DFT results

Within r²SCAN on HSE06 geometries, the niobium–fluorine complex (Nb$_\text{Zr}$–F$_\text{i}$) in monoclinic ZrO$_{2}$ (P2$_{1}$/c, No. 14) (charge -1, spin 1/2, about C1 symmetry, nucleus: Zr with 7 O at 2.06 to 2.24 Å, 3.42 Å from the atom with the most spin) (remark: not checked against measurements) is found to have a quadrupole coupling eQVzz/h of ⁹¹Zr of -26.0 MHz.
Within r²SCAN on HSE06 geometries, Si on Hf's site next to a vacancy of O in HfZrO4 (Pc) (polar orthorhombic phase, Hf and Zr in alternate (001) planes, charge +1, spin 1/2, on the O site with 2 Hf and 2 Zr at a mean 2.19 Å, about C1 symmetry, nucleus: Zr with 6 O at 2.04 to 2.26 Å, 3.49 Å from the atom with the most spin) (remark: not checked against measurements; this charge is never the stable one) is found to have a quadrupole coupling eQVzz/h of ⁹¹Zr of -53.8 MHz.